Computed values

InPd₄Sb₃ in Imm2, (010) facet, film 16.8 angstroms in thickness; DFT-HSE06; mean density of states in a window of roughly ±0.2 eV centred on E_F: 0.404 states/eV per atom